DFT results

compound & symmetry & functional & mean distance from the In site to its 6 nearest neighbours [Å] \\
\hline
AuInCl4 & C2/m, No. 12 & PBE+D3(BJ) & 2.560 \\